Simulation summary

amorphous SiO2 with 4.1 OH per nm², band of the O-H stretch of hydrogen-bonded OH bonded to Si (2 modes per cell) at the reacting site before the step O-H* + O-MoOCl3* → (O)2MoOCl2* + HCl (earlier: MoOCl4 binds at O-H and loses Cl as HCl), 1.5 nm² cell | DFT-PBEsol (remark: such values missed their lab check in r2SCAN+rVV10; one small patch, and a learned potential made the glass) | intensity-weighted centroid of the harmonic frequencies: 3395 cm^-1
Si(100)-(2×1), with one H on each dimer atom, band of the symmetric C-H stretch of CH3 bonded to C (mixed with the antisymmetric C-H stretch of CH3 bonded to O; 2 modes per cell) at the reacting site after the step Si-H* + Hf(MeCp)2Me(OMe) → Si-Hf(MeCp)2(OMe)* + CH4, 1.2 nm² cell | rev-vdW-DF2 (remark: the product may have lower forms) | intensity-weighted centroid of the harmonic frequencies: 2934 cm^-1